Computed values

| Compound | Space group | Case | Method | Remark | Result |
|---|---|---|---|---|---|
| SnSrGeO5 | C2/c | neutral interstitial O, 32-atom cell, from the pure elements | GGA-PBEsol | - | formation energy 1.66 eV |
| YSc3O6 | Pmn21 | - | mBEEF | doubtful: it includes the strain energy of another functional's geometry | energy of mixing ΔE_mix (reference states: Sc2O3 and Y2O3, both in space group Pnma) 51.45 meV per atom |
| (110) intermetallic MgInBi surface | F-43m | 12.4 Å film | HSEsol | doubtful | work function φ 3.90 eV |
| (100) AlAg2BSe4 surface | I-4 | 14.4 Å film | GGA-PBEsol | - | mean nearest-neighbour (NN) spacing 2.237 angstrom; slab thickness between the outermost nuclei 13.88 angstrom; minimum atomic pair distance r_min 2.020 angstrom |
| (100) intermetallic Ta8Sn surface | I4/mmm | 19.6 Å film | HSE06 hybrid DFT | - | work function φ 4.08 eV |
| Sr2Si2S3O3 | Fmmm | - | r2SCAN+D3(BJ) | - | theoretical E_g 0.00 eV |
| Fe4La2AsPN2 | Amm2 | - | SCAN | doubtful: it includes the strain energy of another functional's geometry | E_form -0.86 eV/atom |
| intermetallic Cu6Zn | R-3 | - | BEEF-vdW | - | density of electronic states g(E) within roughly 0.2 eV on either side of the Fermi level 0.268 states/eV per atom |
| intermetallic IrRhCoCu | P3m1 | - | PBEsol+DMFT | - | maximum long-time d-shell magnetic moment in the paramagnetic phase 0.971 Bohr magnetons; highest instantaneous on-site magnetic moment of the d electrons 1.679 Bohr magnetons; quasiparticle mass renormalization 1.795 |
| L12 Pd3V | - | - | HISS | - | density of electronic states g(E) within roughly 0.4 eV on either side of the Fermi level 0.452 states/eV per atom; spin polarisation of the electronic states near the Fermi level 17.42 %; largest atomic spin magnetic moment 2.030 Bohr magnetons |
| ZnIn2SnP4 (zinc indium tin phosphide) | I-42m | In-site Cd, 1 in 8 | GGA-PBEsol | - | theoretical largest E_g near the Fermi energy 0.586 eV; theoretical ε(lowest unoccupied) − ε(highest occupied) 0.000 eV |
| AuBiTe | P213 | (001) surface, 13.8 Å film | r2SCAN meta-GGA | - | density of electronic states g(E) within roughly 0.2 eV on either side of the Fermi level 0.401 states/eV per atom |